Calculated properties

Formula	Symmetry	Case	Theory	Median MFP of heat-carrying phonons [nm]	Median vg (heat carriers) [km/s]	Median phonon lifetime (heat-carrying modes) [ps]
MoCr2Si6	C222	at 600 K	r²SCAN	18	4.8	3.7
CsCeCuS3	Cmcm	at 600 K	r²SCAN+rVV10	7.2	1.8	4.9
orthorhombic Mn3B4	No. 71	calculated at 600 K	r²SCAN	69	4.8	14
LiCaGaF6	P-31c	at 300 K	r²SCAN	20	2.9	6.3
rhombohedral BaMn(BO3)2	No. 148	calculated at 600 K	r²SCAN+U	12	3.2	4.6
orthorhombic CaZrO3	Pnma	at 300 K	r²SCAN	21	3.7	5.4
trigonal MgRu2O6	No. 150	calculated at 600 K	r²SCAN	39	4.3	8.8
orthorhombic La2InSbO7	No. 74	calculated at 600 K	r²SCAN	19	3.1	4.3
orthorhombic K2MnSe2	No. 72	calculated at 300 K	r²SCAN+rVV10	17	1.7	8.2
scrutinyite (PbO2)	-	calculated at 600 K	r²SCAN	18	2.1	7.8
trigonal SrAlRuO6	No. 149	calculated at 600 K	r²SCAN	5.5	3.1	1.8
trigonal Mn2Os(CN)6	No. 162	calculated at 300 K	r²SCAN	31	2.8	9.4
monoclinic Sr3In2As4	No. 15	calculated at 300 K	r²SCAN+rVV10	20	2.1	8.0
monoclinic MgAlO(PO4)	No. 14	calculated at 600 K	r²SCAN	31	3.8	6.8
monoclinic YTiSi2O7	No. 5	calculated at 600 K	r²SCAN+U	16	3.5	3.7
HfAl4C4	P-3m1	at 600 K	r²SCAN	10	3.4	3.7